| Compound | Space group | Theory | Remark | net spin moment [Bohr magnetons per atom] |
|---|---|---|---|---|
| Al12Ba3S20 | P21, #4 | DFT (r2SCAN) | - | 0.00 |
| Ga2Al7As9 | P31m | r2SCAN+rVV10 | - | 0.00 |
| CaYAlO4 (CALYO) | Cmcm, #63 | DFT (r2SCAN) | - | 0.00 |
| Hg2CdSeS2 | Cmc21 | HSE06+D3 | - | 0.00 |
| Sr3Bi4Sb2O18 | P321 | r2SCAN+rVV10 | - | 0.00 |
| LaAl2 | P63/mmc | DFT (r2SCAN) | - | 0.00 |
| LiGaTe2 (lithium gallium telluride) | P41212, #92 | r2SCAN+rVV10 | - | 0.00 |
| BMnRh2 | Pnma, #62 | DFT (r2SCAN) | - | 0.00 |
| In4K4O24Ta5W3 | R3m, #160 | DFT (r2SCAN) | the magnetic order is undecided | 0.05 |
| B2 cobalt aluminide | - | DFT-PBEsol | - | 0.00 |
| Ge3As2Te6 | R-3m | r2SCAN+rVV10 | - | 0.00 |
| SSeZn2 | R3m, #160 | DFT (r2SCAN) | - | 0.00 |